{"formula": "4H-silicon carbide", "sg": "P6₃mc, #186", "case": "N-for-C substitution adjacent to a vacancy on the Si sublattice, on the hexagonal site of C and the quasi-cubic site of Si, net spin 2 μB at charge -1 and 1 μB at charge -2", "xc": "r2SCAN meta-GGA", "remark": "such values missed their lab check", "emission width at 0 K (hole capture at charge -2) [eV]": 0.36}
{"formula": "wurtzite GaN", "sg": "P63mc", "case": "Mg on Ga's site next to a vacancy of Ga, net spin 2 μB at charge 0 and 3 μB at charge -1, in a metastable form at charge 0", "xc": "HISS", "remark": "may be a broken-symmetry spin state; the spin is unsure; such values missed their lab check", "emission width at 0 K (hole capture at charge -1) [eV]": 0.43}